Computed values

PBEsol on rescaled r²SCAN geometries gives a free-standing 0.81 nm diameter [100] nanowire of Ni2Si (space group Pnma) (24 atoms per repeat, as Ni16Si8) (remark: not checked against measurements; partly reconstructed from the ideal cut) an energy per atom relative to the bulk crystal at 0 K of 0.806 eV per atom and an energy relative to bulk, normalised to the nominal surface area (T = 0 K) of 2.47 J/m2.
r2SCAN meta-GGA predicts that a freestanding 0.57-nm-diameter nanowire oriented along the [110] direction of OsAl (space group Pm3̄m) (8 atoms per unit cell, composition Al₄Os₄) (remark: not checked against measurements; partly reconstructed from the ideal cut) has an energy per atom relative to the bulk crystal at 0 K of 1.639 eV per atom and an energy relative to bulk, normalised to the nominal surface area (T = 0 K) of 2.77 J/m2.